{"formula": "film of MgS(100) on Ca3GeO(121)", "xc": "r2SCAN+rVV10", "work of separation [J m-2]": 0.62, "minimum interfacial distance [Å]": 2.65, "interfacial dipole [eV]": 0.49}
{"formula": "film of ferroelectric orthorhombic ZrO2(100) on ZrN(100)", "xc": "r2SCAN+rVV10", "remark": "carriers leaked into the film; this method missed its lab check", "film ε∞,zz (z along the surface normal)": 4.92}
{"formula": "ScIr on Si(111)", "xc": "DFT-r2SCAN", "interface energy [J m-2]": 0.33}
{"formula": "film of Zr3GeO8(001) on MnS(100)", "xc": "r2SCAN+rVV10", "work of separation [J m-2]": 1.50, "minimum interfacial distance [Å]": 2.04, "interfacial dipole [eV]": 0.31}
{"formula": "Dy on GaP(001)", "xc": "DFT-r2SCAN", "interface energy [J m-2]": -3.96}
{"formula": "NaSb0.5Ta0.5O3/LaSc0.5Al0.5O3, pseudomorphic on LaSc0.5Al0.5O3(001)", "xc": "a dielectric-dependent hybrid + spin-orbit coupling", "valence band offset of NaSb0.5Ta0.5O3 with respect to LaSc0.5Al0.5O3 [eV]": -0.481, "calculated bandgap of NaSb0.5Ta0.5O3 [eV]": 5.165, "calculated bandgap of LaSc0.5Al0.5O3 [eV]": 6.399}
{"formula": "SrSn0.25Hf0.75O3/SrSn0.25Zr0.75O3, pseudomorphic on SrSn0.25Hf0.75O3(001)", "xc": "a dielectric-dependent hybrid + spin-orbit coupling", "valence band offset of SrSn0.25Hf0.75O3 with respect to SrSn0.25Zr0.75O3 [eV]": -0.035, "calculated bandgap of SrSn0.25Hf0.75O3 [eV]": 6.666, "calculated bandgap of SrSn0.25Zr0.75O3 [eV]": 6.285}
{"formula": "film of Ni2Si(001) on Sn(100)", "xc": "r2SCAN+rVV10", "work of separation [J m-2]": 2.29, "minimum interfacial distance [Å]": 2.56, "work function difference (Ni2Si minus Sn) [eV]": 0.62}
{"formula": "Si(111)/Ta2Si interface, with interfacial Se", "xc": "r2SCAN with HSE06 band edges", "remark": "this method failed its lab check", "φBn [eV]": 0.37, "φBp [eV]": 0.75}
{"formula": "MgSe2(100)/BiOBr(001)", "xc": "r2SCAN+rVV10 with HSE06 band edges", "valence band offset of MgSe2 with respect to BiOBr [eV]": 2.00}
{"formula": "film of TaP(101) on AlTi4N3(0001)", "xc": "r2SCAN+rVV10", "work of separation [J m-2]": 4.47, "minimum interfacial distance [Å]": 2.29, "work function difference (TaP minus AlTi4N3) [eV]": -0.18}
{"formula": "WSi2(001)/MgAl2O4(110) interface", "xc": "r2SCAN+rVV10 with HSE06 band edges", "remark": "this method failed a lab check: a barrier's change between two metals on one substrate", "φBn [eV]": 3.36, "φBp [eV]": 3.91}